Simulation summary

Task: estimate the DD-PBE0 result for H at an interstitial site in amorphous Ga-Sn oxide (Ga:Sn = 1:1 at. ratio) (remark: a learned potential made the glass; not checked against measurements; some of its traps are shallow in r2SCAN, and may ionise in a larger cell).
Answer: standard deviation over sites of the Fermi level at which charge states +1 and -1 have equal formation energy 0.18 eV and SD of the (+1/-1) CTL over sites, with any downhill hop taken in both charge states 0.18 eV

Q: What does r²SCAN give for interstitial O in amorphous In-Ga-Zn oxide (In:Ga:Zn = 3:1:1) (remark: a learned potential made the glass; not checked against measurements, and a related check on crystals missed)?
A: The standard deviation over sites of the Fermi level at which charge states 0 and -2 have equal formation energy is 0.19 eV and the standard deviation over sites of the (0/-2) transition level above the valence band maximum is 0.17 eV.

Q: What does r²SCAN give for chlorine substituting for oxygen in amorphous InGaZnO4 (remark: a learned potential made the glass; not checked against measurements; some of its traps are shallow in r2SCAN, and may ionise in a larger cell)?
A: The standard deviation over sites of the Fermi level at which charge states +1 and -1 have equal formation energy is 0.46 eV.

Task: estimate the DD-PBE0 result for an O vacancy holding one H in amorphous In-Sn oxide (In:Sn = 9:1) (remark: a learned potential made the glass; not checked against measurements; some of its traps are shallow in r2SCAN, and may ionise in a larger cell; leaves out sites that trap nothing; at some sites another trap is over 1 eV lower).
Answer: standard deviation over sites of the Fermi level at which charge states +1 and -1 have equal formation energy 0.46 eV and SD of the (+1/-1) CTL over sites, with any downhill hop taken in both charge states 0.51 eV

Task: estimate the HISS result for an O vacancy holding one H in amorphous In-Hf-Zn oxide (In:Hf:Zn = 3:1:2) (remark: a learned potential made the glass; not checked against measurements; some of its traps are shallow in r2SCAN, and may ionise in a larger cell; at some sites another trap is over 1 eV lower).
Answer: standard deviation over sites of the Fermi level at which charge states +1 and -1 have equal formation energy 0.41 eV and SD of the (+1/-1) CTL over sites, with any downhill hop taken in both charge states 0.35 eV

Q: What does HSE06 (relaxed in HSE06) give for V_O in amorphous In-Al-Zn-O (In:Al:Zn = 3:1:2 at. ratio) (remark: a learned potential made the glass; not checked against measurements; the RPA puts such levels lower in energy; some of its traps are shallow in r2SCAN, and may ionise in a larger cell)?
A: The standard deviation over sites of the Fermi level at which charge states +2 and 0 have equal formation energy is 0.39 eV, the SD of the (+2/0) CTL over sites, with any downhill hop taken in both charge states is 0.36 eV and the σ of the (+2/0) transition level over sites, same site for both charge states is 0.35 eV.

Q: What does HSE06 (relaxed in HSE06) give for interstitial H in amorphous In-Ga-Zn oxide (In:Ga:Zn = 4:1:1) (remark: a learned potential made the glass; not checked against measurements; the RPA puts such levels lower in energy; some of its traps are shallow in r2SCAN, and may ionise in a larger cell)?
A: The SD of the (+1/-1) CTL over sites, with any downhill hop taken in both charge states is 0.22 eV.

Task: estimate the HISS result for one H sitting in an O vacancy of amorphous In-Ge oxide having In:Ge = 5:1 (remark: a learned potential made the glass; not checked against measurements; some of its traps are shallow in r2SCAN, and may ionise in a larger cell).
Answer: standard deviation over sites of the Fermi level at which charge states +1 and -1 have equal formation energy 0.45 eV and SD of the (+1/-1) CTL over sites, with any downhill hop taken in both charge states 0.38 eV